DFT results

| Formula | Symmetry | Case | Functional | Remark | Result |
|---|---|---|---|---|---|
| MgNb2O6 | P-421m | Ir substituting for Nb (site 1 of 2), 1 in 8 | revPBE | - | cell spin magnetic moment 2 μ_B; maximum local spin moment 0.973 μ_B |
| trigonal WMoSSe3 | P3m1, no. 156 | neutral tungsten vacancy defect, 24-atom supercell | DFT (LDA) | doubtful | cell spin magnetic moment 0.310 μ_B; maximum local spin moment 0.051 μ_B |
| orthorhombic TaNbO5 | Pmc2_1, no. 26 | nitrogen at the oxygen position (next to 1 Nb and 2 Ta), 1-in-20 replacement | rSCAN | - | cell spin magnetic moment 1 μ_B; maximum local spin moment 0.538 μ_B |
| cuprite (cuprous oxide) | - | neutral oxygen interstitial, 24-atom supercell | LDA+U | - | cell spin magnetic moment 2.001 μ_B; maximum local spin moment 0.469 μ_B |
| GaAlP2 | R3m | neutral P vacancy (next to 3 Al and 1 Ga), 28-atom cell | PBE+D3(BJ) | - | cell spin magnetic moment 0.999 μ_B; maximum local spin moment 0.382 μ_B |
| Bi3SbSe3Te3 | - | arsenic at the selenium position (next to 3 Bi) in a sheet, 1-in-6 replacement | DFT (LDA) | doubtful: the moment doesn't fit the electron count, so bands are partly filled on this k-mesh | cell spin magnetic moment 0.763 μ_B; maximum local spin moment 0.167 μ_B |
| monoclinic H4CoO2Cl2 | C2/m, no. 12 | iron at the cobalt position, 1-in-4 replacement | WC | - | cell spin magnetic moment 13 μ_B; maximum local spin moment 3.546 μ_B |
| trigonal GeSiCSn | P3m1, no. 156 | neutral silicon vacancy defect (next to 1 C), 32-atom supercell | DFT (LDA) | doubtful | cell spin magnetic moment 0.122 μ_B; maximum local spin moment 0.243 μ_B |
| tungsten disulfide | - | arsenic at the sulfur position in a sheet, doped with 12.5% arsenic | DFT-PBE | doubtful | cell spin magnetic moment 0.437 μ_B; maximum local spin moment 0.083 μ_B |
| tetragonal YTiSi | P4/nmm, no. 129 | neutral interstitial hydrogen atom, 24-atom supercell | DFT-r2SCAN | doubtful | cell spin magnetic moment 4.594 μ_B |
| orthorhombic lithium chloride | Immm, no. 71 | zinc at the lithium position, (110)-oriented, in-plane biaxial strain of +1.5%, 1 of 27 sites doped | DFT (LDA) | - | cell spin magnetic moment 0.994 μ_B; maximum local spin moment 0.384 μ_B |
| monoclinic Si5GeN8 | Pm, no. 6 | aluminum at the silicon position (site 1 of 5), 1-in-10 replacement | DFT-PBE | doubtful: the moment doesn't fit the electron count, so bands are partly filled on this k-mesh | cell spin magnetic moment 0.744 μ_B; maximum local spin moment 0.129 μ_B |
| rock-salt sodium bromide | Fm-3m, no. 225 | tellurium at the bromine position, 1-in-16 replacement | AM05 | - | cell spin magnetic moment 1 μ_B; maximum local spin moment 0.403 μ_B |
| trigonal Al5GaN6 | P31m, no. 157 | zinc at the aluminum position (site 2 of 2), doped with 20% zinc | PBE+D3 | doubtful | cell spin magnetic moment 0.154 μ_B; maximum local spin moment 0.043 μ_B |
| trigonal MgCdHgTe3 | P3m1, no. 156 | antimony at the tellurium position (next to 4 Mg), 1-in-24 replacement | DFT-r2SCAN | doubtful: the moment doesn't fit the electron count, so bands are partly filled on this k-mesh | cell spin magnetic moment 0.585 μ_B; maximum local spin moment 0.156 μ_B |
| monoclinic Ca2SnP2Cl2 | Pm, no. 6 | silicon at the phosphorus position (site 2 of 4), doped with 12.5% silicon | DFT (LDA) | doubtful | cell spin magnetic moment 0.333 μ_B; maximum local spin moment 0.201 μ_B |
| tetragonal ZrSeF2 | P4/mmm, no. 123 | niobium at the zirconium position, 1-in-8 replacement | DFT-r2SCAN | - | cell spin magnetic moment 1 μ_B; maximum local spin moment 0.607 μ_B |
| rhombohedral nickel oxide | R-3m, no. 166 | neutral nickel vacancy defect, 28-atom supercell | PBEsol+U | - | cell spin magnetic moment 0.000 μ_B; maximum local spin moment 1.663 μ_B |
| ScLuAl2O6 | P-3m1 | Cl substituting for O (site 1 of 3), 1 in 18 | DFT-PBE | - | cell spin magnetic moment 0.938 μ_B; maximum local spin moment 0.151 μ_B |
| BeZn2S3 | P3m1 | In substituting for Zn (site 2 of 2), 25% In | DFT (LDA) | doubtful | cell spin magnetic moment 0.125 μ_B; maximum local spin moment 0.024 μ_B |
| trigonal germanium nitride | P31c, no. 159 | neutral nitrogen vacancy defect (site 3 of 4), 28-atom supercell | r2SCAN+rVV10 | doubtful | cell spin magnetic moment 0.335 μ_B; maximum local spin moment 0.033 μ_B |
| orthorhombic Al3PSb2 | Imm2, no. 44 | silicon at the aluminum position (next to 2 P and 2 Sb), doped with 6.67% silicon | PW91 | doubtful | cell spin magnetic moment 0.250 μ_B; maximum local spin moment 0.049 μ_B |
| orthorhombic Mg2Zn3O5 | Imm2, no. 44 | nitrogen at the oxygen position (next to 3 Mg and 1 Zn), doped with 20% nitrogen | DFT-r2SCAN | - | cell spin magnetic moment 1 μ_B |
| BiSbSe2Te | - | Si substituting for Sb in a sheet, 1 in 7 | DFT (LDA) | doubtful: the moment doesn't fit the electron count, so bands are partly filled on this k-mesh | cell spin magnetic moment 0.589 μ_B; maximum local spin moment 0.099 μ_B |